formula; system; method; smallest Cu-Al spacing around the Cu solute [Å]; QTAIM charge of the Cu solute [e]; Voronoi volume VV of solute Cu [Å^3]
Cu at the Σ5 (310)[001] symmetric tilt grain boundary in fcc Al; most stable site, one solute atom per 1.01 nm²; DFT-r2SCAN; 2.43; -2.67; 12.9